{"formula": "Si(100)-(2×1), with one Br on each dimer atom, after replacing 3.4 Br per nm² by F", "case": "1.18 nm² cell", "xc": "r2SCAN+rVV10", "avg. Bader partial charge prior to modification, surface Si binding 1 added F [e]": 0.64, "post-modification mean Bader charge of surface Si bound to 1 added F [e]": 0.91, "average initial length of the Si–Si back bonds left unbroken by the modification, for surface Si atoms that bond to 1 added F [angstrom]": 2.374, "mean bond distance from surface Si carrying 1 added F to its back-bonded Si neighbours, intact bonds, after modification [angstrom]": 2.379}
{"formula": "N-adsorbed Ir(100) (θ = 3.4 N/nm², initially adsorbate-free surface)", "case": "1.18 nm² surface cell", "xc": "r2SCAN+rVV10", "remark": "a rebuilt layer, which a real surface needn't reach", "avg. Bader partial charge prior to modification, surface Ir binding 1 added N [e]": -0.06, "post-modification mean Bader charge of surface Ir bound to 1 added N [e]": 0.23, "average initial length of the Ir–Ir back bonds left unbroken by the modification, for surface Ir atoms that bond to 1 added N [angstrom]": 2.675, "mean bond distance from surface Ir carrying 1 added N to its back-bonded Ir neighbours, intact bonds, after modification [angstrom]": 2.755}
{"formula": "bare tetragonal SrTiO3(001), SrO-ended, after 0.8 O per nm² were each replaced by 2 Cl", "case": "1.21 nm² surface cell", "xc": "r2SCAN+rVV10", "avg. Bader partial charge prior to modification, surface Ti binding 1 added Cl [e]": 2.32, "post-modification mean Bader charge of surface Ti bound to 1 added Cl [e]": 2.27, "avg. Ti-O back bond length, surface before modification, intact bonds, surface Ti with 1 added Cl [angstrom]": 1.957, "mean bond distance from surface Ti carrying 1 added Cl to its back-bonded O neighbours, intact bonds, after modification [angstrom]": 1.897}
{"formula": "hydroxylated (111) surface of MgO bearing 13.1 bridging OH groups per nm², following replacement of 3.3 of these groups per nm² with bromine", "case": "0.92 nm² surface cell", "xc": "r2SCAN+rVV10", "avg. Bader partial charge prior to modification, surface Mg binding 1 added Br [e]": 1.75, "post-modification mean Bader charge of surface Mg bound to 1 added Br [e]": 1.74, "avg. Mg-O back bond length, surface before modification, intact bonds, surface Mg with 1 added Br [angstrom]": 2.067, "mean bond distance from surface Mg carrying 1 added Br to its back-bonded O neighbours, intact bonds, after modification [angstrom]": 2.044}